DFT results

Formula & Symmetry & Theory & Result \\
\hline
KMg₄Mn₆O₁₅ & Im3̄m & r²SCAN+U & volume-normalised absorption cross-section of a small spherical particle in water over 400–700 nm 5.3 μm²/μm³; volume-normalised absorption cross-section of a small spherical particle in water over 700–1350 nm 20 μm²/μm³ \\
In₃AsSe₆ & P1̄ & r²SCAN+rVV10 & bulk elastic modulus 26 GPa \\